First-principles data

r2SCAN gives L12 ScGa3 (r2SCAN structure) a G/A (ballistic) across (001) of 0.817 ×10¹⁵ S/m², a G/A (ballistic) across (110) of 0.814 ×10¹⁵ S/m² and a G/A (ballistic) across (111) of 0.796 ×10¹⁵ S/m².